DFT results

With r2SCAN with a full core hole, we obtain for an O atom (neighbours Zn at 1.96 Å (which has 4 O), Zn at 2.00 Å (4 O), Zn at 2.12 Å (4 O), In at 2.24 Å (6 O)) in amorphous In-Zn-O with In:Zn = 1:5 (defect-free, melt-quenched sample 6, broadened by 1 eV, energy scale aligned to the experimental peak of ZnO) (remark: not checked against measurements; a learned potential made the glass) an O K-edge absorption intensity at the top of peak 1 of 2 (as a cross section) of 0.82 Mb and an O K-edge absorption cross section at the 2nd of 2 peaks of 0.99 Mb.
Calculations on the mean spectrum of 8 random O atoms in amorphous In-Zn oxide (In:Zn = 5:1) (defect-free, quenched sample 2, 1 eV broadening, energy scale calibrated to ZnO's measured peak) with LAK with a full core hole on r2SCAN geometries (remark: not checked against measurements; a learned potential made the glass) yield an O K-edge absorption intensity at the top of peak 1 of 3 (as a cross section) of 0.91 Mb, an O K-edge absorption cross section at the 2nd of 3 peaks of 0.62 Mb and an O K-edge XANES intensity at the top of peak 3 of 3 (as a cross section) of 0.62 Mb.
With r2SCAN with half a core hole, we obtain for an O atom (neighbours Ga at 1.85 Å (which has 4 O), Ga at 1.87 Å (4 O), Zn at 1.94 Å (3 O); 2.62 Å from the defect) at an O vacancy (charge 0; the missing O was bonded to 2 In, 1 Ga and 1 Zn; nearest metals Zn at 1.7 Å, In at 2.1 Å, In at 2.1 Å, Ga at 2.5 Å and In at 3.3 Å) in amorphous In-Ga-Zn oxide (In:Ga:Zn = 1:2:1) (1 eV broadening, energy scale calibrated to ZnO's measured peak) (remark: not checked against measurements; a learned potential made the glass) an O K-edge absorption intensity at the top of peak 1 of 4 (as a cross section) of 0.90 Mb, an O K-edge absorption cross section at the 2nd of 4 peaks of 1.26 Mb, an O K-edge XANES intensity at the top of peak 3 of 4 (as a cross section) of 0.46 Mb and a maximum cross-section of the 4th of 4 peaks in the O K-edge absorption spectrum of 0.50 Mb.
Calculations on an O atom (neighbours Ga at 1.78 Å (which has 4 O), Zn at 1.88 Å (4 O), Zn at 1.97 Å (4 O)) in amorphous In-Ga-Zn oxide (In:Ga:Zn = 2:1:3) (defect-free, quenched sample 7, 1 eV broadening, energy scale calibrated to ZnO's measured peak) with LAK with a full core hole on r2SCAN geometries (remark: not checked against measurements; a learned potential made the glass) yield an O K-edge absorption intensity at the top of peak 1 of 2 (as a cross section) of 1.08 Mb and an O K-edge absorption cross section at the 2nd of 2 peaks of 0.84 Mb.
With r2SCAN with a full core hole, we obtain for an O atom (neighbours In at 2.11 Å (which has 5 O), In at 2.11 Å (5 O), In at 2.12 Å (5 O); 2.59 Å from the defect) at an O vacancy (charge +2; the missing O was bonded to 4 In; nearest metals In at 2.3 Å, In at 2.5 Å, In at 2.6 Å, Zn at 3.2 Å and In at 3.4 Å) in amorphous indium gallium zinc oxide with an atomic ratio of In:Ga:Zn = 4:2:3 (1 eV broadening applied, energy calibrant: measured ZnO peak) (remark: not checked against measurements; a learned potential made the glass) an O K-edge absorption intensity at the top of peak 1 of 3 (as a cross section) of 1.14 Mb, an O K-edge absorption cross section at the 2nd of 3 peaks of 0.82 Mb and an O K-edge XANES intensity at the top of peak 3 of 3 (as a cross section) of 0.70 Mb.
Calculations on an O atom (of a hydroxyl; neighbours In at 2.18 Å (which has 6 O), In at 2.19 Å (6 O); H at 0.970 Å; 0.97 Å from the defect) at interstitial H (charge +1; as a hydroxyl; nearest metals In at 2.7 Å, In at 2.8 Å, Zn at 2.9 Å, Zn at 2.9 Å and Ga at 3.1 Å) in amorphous indium gallium zinc oxide with an atomic ratio of In:Ga:Zn = 1:1:2 (1 eV broadening applied, energy calibrant: measured ZnO peak) with r2SCAN with half a core hole (remark: not checked against measurements; a learned potential made the glass) yield an O K-edge absorption intensity at the top of peak 1 of 3 (as a cross section) of 0.92 Mb, an O K-edge absorption cross section at the 2nd of 3 peaks of 1.02 Mb and an O K-edge XANES intensity at the top of peak 3 of 3 (as a cross section) of 0.57 Mb.
Calculations on an O atom (neighbours Ga at 1.80 Å (which has 4 O), Zn at 1.98 Å (4 O), Ga at 2.02 Å (5 O)) in amorphous Ga-Zn-O with Ga:Zn = 1:1 (defect-free, melt-quenched sample 6, broadened by 1 eV, energy scale aligned to the experimental peak of ZnO) with r2SCAN with half a core hole (remark: not checked against measurements; a learned potential made the glass) yield an O K-edge absorption intensity at the top of peak 1 of 3 (as a cross section) of 1.18 Mb, an O K-edge absorption cross section at the 2nd of 3 peaks of 0.90 Mb and an O K-edge XANES intensity at the top of peak 3 of 3 (as a cross section) of 0.83 Mb.
Calculations on an O atom (neighbours Zn at 1.95 Å (which has 4 O), In at 2.07 Å (5 O), In at 2.13 Å (5 O); 3.56 Å from the defect) at an O vacancy (charge 0; the missing O was bonded to 1 In and 3 Zn; nearest metals In at 1.5 Å, Zn at 1.9 Å, Zn at 2.2 Å, Zn at 2.9 Å and Zn at 3.3 Å) in amorphous In-Zn oxide (In:Zn = 1:1) (1 eV broadening, energy scale calibrated to ZnO's measured peak) with LAK with a full core hole on r2SCAN geometries (remark: not checked against measurements; a learned potential made the glass) yield an O K-edge absorption intensity at the top of peak 1 of 3 (as a cross section) of 0.85 Mb, an O K-edge absorption cross section at the 2nd of 3 peaks of 0.65 Mb and an O K-edge XANES intensity at the top of peak 3 of 3 (as a cross section) of 0.47 Mb.
With r2SCAN with half a core hole, we obtain for an O atom (neighbours Ga at 1.83 Å (which has 4 O), Ga at 1.87 Å (4 O), Zn at 2.06 Å (4 O)) in amorphous InGaZnO4 of low density (4.75 g/cm³) (defect-free, quenched sample 5, 1 eV broadening, energy scale calibrated to ZnO's measured peak) (remark: not checked against measurements; a learned potential made the glass) an O K-edge absorption intensity at the top of peak 1 of 2 (as a cross section) of 1.18 Mb and an O K-edge absorption cross section at the 2nd of 2 peaks of 0.85 Mb.
With r2SCAN with a full core hole, we obtain for an O atom (neighbours In at 2.05 Å (which has 4 O), Zn at 2.08 Å (5 O), In at 2.20 Å (6 O), In at 2.26 Å (6 O); 1.77 Å from the defect) at an O vacancy (charge +2; the missing O was bonded to 4 In; nearest metals In at 2.0 Å, In at 2.2 Å, In at 2.3 Å, In at 2.3 Å and Ga at 3.4 Å) in amorphous In-Ga-Zn oxide (In:Ga:Zn = 10:1:1) (1 eV broadening, energy scale calibrated to ZnO's measured peak) (remark: not checked against measurements; a learned potential made the glass) an O K-edge absorption intensity at the top of peak 1 of 4 (as a cross section) of 0.91 Mb, an O K-edge absorption cross section at the 2nd of 4 peaks of 0.88 Mb, an O K-edge XANES intensity at the top of peak 3 of 4 (as a cross section) of 0.30 Mb and a maximum cross-section of the 4th of 4 peaks in the O K-edge absorption spectrum of 0.37 Mb.
With r2SCAN with half a core hole, we obtain for an O atom (neighbours Ga at 1.85 Å (which has 4 O), Ga at 1.87 Å (4 O), Ga at 1.93 Å (4 O)) in amorphous Ga2O3 (defect-free, quenched sample 6, 1 eV broadening, energy scale calibrated to ZnO's measured peak) (remark: not checked against measurements; a learned potential made the glass) an O K-edge absorption intensity at the top of peak 1 of 3 (as a cross section) of 0.92 Mb, an O K-edge absorption cross section at the 2nd of 3 peaks of 1.46 Mb and an O K-edge XANES intensity at the top of peak 3 of 3 (as a cross section) of 0.64 Mb.
Calculations on an O atom (neighbours Ga at 1.90 Å (which has 4 O), Zn at 1.96 Å (4 O), Zn at 1.98 Å (4 O), Zn at 2.36 Å (5 O)) in amorphous Ga-Zn-O with Ga:Zn = 1:5 (defect-free, melt-quenched sample 4, broadened by 1 eV, energy scale aligned to the experimental peak of ZnO) with r2SCAN with a full core hole (remark: not checked against measurements; a learned potential made the glass) yield an O K-edge absorption intensity at the top of peak 1 of 2 (as a cross section) of 1.18 Mb and an O K-edge absorption cross section at the 2nd of 2 peaks of 0.44 Mb.